First-principles data

According to RPBE//rev-vdW-DF2, Si₂H₆* → SiH₃SiH₂* + H* on Si-terminated PtSi(011) (b < a < c) with 5.1 F nm⁻² preadsorbed (1.58 nm² of surface per periodic cell) has a transition-state energy relative to the separately adsorbed products of 0.33 eV. According to rev-vdW-DF2, H loss from Si₃H₈* to give SiH₃SiHSiH₃* and H* on the Si-terminated (112) facet of tetragonal-phase WSi₂ already carrying 12.9 O adatoms per nm² (1.24 nm² of surface per periodic cell) (remark: this method missed its lab check on clean surfaces' barriers; the surface itself rearranges; may include a further rebuilding of the surface) has a transition-state energy relative to the separately adsorbed products of 1.44 eV and an ETS − E(gas-phase reactant) of 0.43 eV. According to optB88-vdW//rev-vdW-DF2, the reaction AlI* → Al* + I* on Al/Co-terminated CoAl(110) precovered with 5.5 P per nm² (0.91 nm² cell) (remark: the same calculation in rev-vdW-DF2 missed its lab check on clean surfaces' barriers) has a transition-state energy relative to the separately adsorbed products of 0.32 eV and an ETS − E(gas-phase reactant) of -1.66 eV. According to optB88-vdW//rev-vdW-DF2, the decomposition of SiH₂I₂* to SiHI₂* + H* over Ni/Si-terminated NiSi(111) in the presence of coadsorbed CO (8.6 nm⁻²) (1.16 nm² of surface per periodic cell) (remark: the same calculation in rev-vdW-DF2 missed its lab check on clean surfaces' barriers; the surface itself rearranges; the layer rearranges into a higher form than its reference, and a lower one may exist; the barrier may be too low, as DFT didn't follow the whole path) has a transition-state energy relative to the separately adsorbed products of 1.64 eV and an ETS − E(gas-phase reactant) of 1.42 eV. According to rev-vdW-DF2, the reaction CuCl* → Cu* + Cl* on Al-terminated θ-CuAl2(001) precovered with 19.2 H per nm² (1.46 nm² of surface per periodic cell) (remark: this method missed its lab check on clean surfaces' barriers; the surface itself rearranges; the barrier may be too high, as the path starts above the reactants' lowest state; the saddle has no imaginary mode on a rigid slab; the layer rearranges into a higher form than its reference, and a lower one may exist; the saddle is mainly another motion than the bond's breaking) has a transition-state energy relative to the separately adsorbed products of 0.71 eV. According to RPBE//rev-vdW-DF2, HCOOH* → CHOH* + O* on Cp-precovered Ru(0001) (1.9 Cp/nm²) (1.59 nm² of surface per periodic cell) (remark: an adsorbed state may be short-lived) has a transition-state energy relative to the separately adsorbed products of 1.11 eV. At the optB88-vdW//rev-vdW-DF2 level, the dissociation of adsorbed SiH₄ into adsorbed SiH₃ and H on F-precovered Rh(111) (11.9 F atoms per nm²) (1.01 nm² of surface per periodic cell) (remark: the same calculation in rev-vdW-DF2 missed its lab check on clean surfaces' barriers; an adsorbed state may be short-lived) shows a transition-state energy relative to the separately adsorbed products of 0.11 eV. According to optB88-vdW//rev-vdW-DF2, the reaction SiHCl3* → SiHCl2* + Cl* on Si-terminated NbSi2(10-12) precovered with 5.2 I per nm² (1.53 nm² cell) (remark: the same calculation in rev-vdW-DF2 missed its lab check on clean surfaces' barriers) has a transition-state energy relative to the separately adsorbed products of 2.22 eV and an ETS − E(gas-phase reactant) of 1.03 eV.